| Compound | Space group | Method | Remark | Electron effective mass [m0] |
|---|---|---|---|---|
| Sr2ZrPbO6 | P21/c | LDA | - | 0.49 |
| TiMn₂O₆ | P3̄1m, #162 | HSE06 | not the ground state | 0.81 |
| Pb₄SnS₃TeSe | Imm2, #44 | TASK | doubtful: the cells may differ in a second way, such as a distortion that only some of them made, so their differences needn't come from the stated change | 0.20 |
| ordered Sc₀.₄Ga₀.₄Al₀.₂N | R3m, #160 | r2SCAN+D3(BJ) | - | 0.52 |